r²SCAN+rVV10 run on Ca2PCl [R-3m] finished: ΔEf = -1.96 eV per atom